Simulation summary

## Ir(C₂H₄)₂(acac)/N₂H₄ thermal ALD process for Ir on Ir(111), doses: 10 Pa for 2 s then 100 Pa for 10 s, with 5 s purges, acac: acetylacetonate
a mean-field microkinetic model on rev-vdW-DF2 (worse than guessing on published processes) results
remark: this model missed its lab check; the model has no sink for the precursor's carbon, so any that stays limits growth; self-limited growth, with solid C favoured
net Ir growth per cycle (200 °C): 0.79 atoms/nm²
net Ir growth per cycle (300 °C): 1.3 atoms/nm²

## thermally activated ALD of IrSi using Ir(C5H5)(CO)2/SiH₃Cl cycles on IrSi(011) terminated by silicon (cell edges b < a < c), doses: 10 Pa for 2 s then 100 Pa for 10 s, with 5 s purges
a mean-field microkinetic model on rev-vdW-DF2 (worse than guessing on published processes) results
remark: this model missed its lab check; growth from the precursor alone may be false; the precursor already loosens a ligand as it lands; the model has no sink for the precursor's carbon, so any that stays limits growth; some by-products' volatility is assumed; no growth of IrSi, with solid SiC favoured; that may be false, as this functional puts deposition too far uphill
net Ir growth per cycle (100 °C): 0.00 atoms/nm²
net Si growth per cycle (100 °C): 0.00 atoms/nm²